DFT results

According to r2SCAN on r2SCAN+rVV10 geometries, a C atom (in C6H20HfN3O3Zr; bonded to 3 H and N; one of 6 alike) of the adsorbed product of the step Zr-O-H* + Hf(NMe2)4 → Zr-O-Hf(NMe2)3* + HNMe2 (earlier: ZrCl4 binds at O-H and loses Cl as HCl, then H2O replaces the grafted group's Cl with OH, releasing HCl (three times)) on silanol-terminated SiO₂ (α-cristobalite, (101) face) with 4.9 single ≡Si–OH sites per nm² (surface coverage 0.61 nm⁻²) (remark: the product may have lower forms) has a ground-state QTAIM charge of C of 0.43 e, a QTAIM charge of C in the presence of the core hole, including the hole's charge of -0.76 e, an adsorbate's uptake of Bader electrons in response to core ionisation (overstates the charge transfer) of 0.08 and a spread of the C 1s initial-state shifts across like atoms (highest minus lowest) of 0.41 eV.

At the r2SCAN on r2SCAN+rVV10 geometries level, a C atom (bonded to 3 H and C; C-C 1.50 Å) of intact adsorbed acetylacetone (enol) on pristine Ir(111) (surface coverage 0.98 nm⁻²) shows a ground-state QTAIM charge of C of -0.02 e, a QTAIM charge of C in the presence of the core hole, including the hole's charge of -1.12 e and an adsorbate's uptake of Bader electrons in response to core ionisation (overstates the charge transfer) of 0.55.

At the r2SCAN on r2SCAN+rVV10 geometries level, a C atom (bonded to 4 F) of intact adsorbed CF4 on hydroxylated monoclinic HfO₂(1̄11) surface (2.3 terminal OH/nm², 2.3 bridging OH/nm²) (surface coverage 0.76 nm⁻²) shows a ground-state QTAIM charge of C of 2.62 e.

At the r2SCAN on r2SCAN+rVV10 geometries level, a C atom (in C2H5Zn; bonded to 2 H, C and Zn) of the adsorbed product of the step O-H* + ZnEt2 → O-ZnEt* + C2H6 on surface-hydroxylated (0001) α-Al₂O₃ (areal density of bridging OH = 15.3 nm⁻²) (surface coverage 0.73 nm⁻²) (remark: the product may have lower forms) shows a ground-state QTAIM charge of C of -0.25 e, a QTAIM charge of C in the presence of the core hole, including the hole's charge of -1.10 e and an adsorbate's uptake of Bader electrons in response to core ionisation (overstates the charge transfer) of 0.16.

At the r2SCAN on r2SCAN+rVV10 geometries level, a C atom (in C4H10Ga; bonded to 2 H, C and Ga; one of 2 alike) of reacted GaEt3 (split into C4H10FGa (with F from the slab, with no bond to the surface) and C2H5 (on Si)) on Si(100)-(2×1) with two F atoms per dimer, one at each end (surface coverage 0.85 nm⁻²) (remark: other products may be lower) shows a ground-state QTAIM charge of C of -0.34 e, a QTAIM charge of C in the presence of the core hole, including the hole's charge of -1.19 e, an adsorbate's uptake of Bader electrons in response to core ionisation (overstates the charge transfer) of 0.11 and a spread of the C 1s initial-state shifts across like atoms (highest minus lowest) of 0.12 eV.

According to r2SCAN on r2SCAN+rVV10 geometries, a C atom (bonded to H, N and 2 C; one of 2 alike) of intact adsorbed SiH3(NiPr2) on Ru(0001) with one hcp-bound O atom per four top-layer Ru atoms (2×2 periodicity) (surface coverage 0.99 nm⁻²) (remark: at best metastable, as a reacted form is lower) has a ground-state QTAIM charge of C of 0.39 e.

According to r2SCAN on r2SCAN+rVV10 geometries, a C atom (bonded to 3 H and C) of intact adsorbed EtI on bare Mo(110) (coverage 0.89 per nm²) (remark: at best metastable, as a reacted form is lower) has a ground-state QTAIM charge of C of -0.02 e, a QTAIM charge of C in the presence of the core hole, including the hole's charge of -1.14 e and an adsorbate's uptake of Bader electrons in response to core ionisation (overstates the charge transfer) of 0.58.